## rhombohedral Sb (space group R-3m), neutral Sb vacancy, 32-atom cell, from the pure elements
TPSS results
remark: doubtful: it includes the strain energy of another functional's geometry
defect formation energy: 1.23 eV
lab value: Sb (rhombohedral, R-3m): vacancy formation energy 1.4 eV

## Nb2Ta2CN3 (space group P3m1), neutral V_{Ta} defect (next to 6 N), relative to the pure elements, supercell of 32 atoms
PET-OMat-S (machine-learned potential) results
defect formation energy: 3.66 eV